DFT results

## monoclinic Li4Sr2YAlSiN6 [Cm, no. 8]
r²SCAN results
bulk modulus: 98 GPa